Simulation summary

With PBE+D3(BJ), we obtain for monoclinic InAlSe2 (space group Cm) a hole mass (harmonic mean over directions) of 0.337 m_e.
Calculations on orthorhombic WMo3Te8 (space group Imm2) (-1.2% [010] uniaxial strain) with rev-vdW-DF2 yield a hole mass (harmonic mean over directions) of 1.436 m_e, an energy relative to the unstrained cell of 0.632 meV/atom and a uniaxial stress, positive in tension of -0.602 GPa.
With PBEsol, we obtain for hexagonal La2O3 (biaxial ε_∥ = +1.6%, (0001) plane) a hole mass (harmonic mean over directions) of 1.700 m_e, an energy relative to the unstrained cell of 5.530 meV/atom and a mean in-plane stress, positive in tension of 3.504 GPa.
Calculations on an ultrathin sheet of HfSSe with PBEsol yield a hole mass (harmonic mean over directions) of 0.192 m_e.
With LDA, we obtain for monoclinic LuYTa2O8 (space group C2) a hole mass (harmonic mean over directions) of 1.789 m_e.
Calculations on trigonal GaAl2BN4 (space group P3m1) with r2SCAN yield a hole mass (harmonic mean over directions) of 0.663 m_e.
Calculations on monoclinic HfMoO5 (space group Pm) (-1.5% [100] uniaxial strain) with PBE yield a hole mass (harmonic mean over directions) of 2.083 m_e, an energy relative to the unstrained cell of 1.351 meV/atom and a uniaxial stress, positive in tension of -1.932 GPa.
With PBE, we obtain for tetragonal Hf3ZrO8 (space group P-4m2) (biaxial ε_∥ = -1.2%, (001) plane) (remark: doubtful) a hole mass (harmonic mean over directions) of 1.226 m_e.
Calculations on Mg2ZnO3 (space group P-6m2) (+1% biaxial strain in the (0001) plane) with r2SCAN yield a hole mass (harmonic mean over directions) of 1.895 m_e, an energy relative to the unstrained cell of 1.666 meV/atom and a mean in-plane stress, positive in tension of 2.447 GPa.
With PBEsol, we obtain for an ultrathin sheet of SiPH6F (remark: doubtful) a hole mass (harmonic mean over directions) of 4.967 m_e.
Calculations on orthorhombic HfSn2SiO8 (space group Cmm2) (-2.25% [010] uniaxial strain) with r2SCAN+rVV10 yield a hole mass (harmonic mean over directions) of 1.652 m_e.
Calculations on beta-ZrNCl (biaxial ε_∥ = -1.5%, (0001) plane) with r2SCAN+D3(BJ) yield a hole mass (harmonic mean over directions) of 0.876 m_e, an energy relative to the unstrained cell of 6.531 meV/atom and a mean in-plane stress, positive in tension of -3.996 GPa.